{"compound": "single Au adatom at a triangular-microfacet step edge (B step) on the (111) face of Cu", "method": "r2SCAN+rVV10", "energy at the step's foot relative to the terrace [eV]": -0.701}